r2SCAN with independent particles and r2SCANh's gap, at long wavelengths run on cubic Mo4SiO8 (F-43m), gap: own, wavelength: 589, thickness: 500 finished: static refractive index in the independent-particle approximation = 3.00, long-wavelength birefringence in the independent-particle approximation = 0.000
r2SCAN+rVV10 run on BiSbAs2 (Pm) finished: mass per unit volume = 7.36 g/cc, cohesion energy = 2.89 eV/atom, DOS(EF) = 0.065 per eV per atom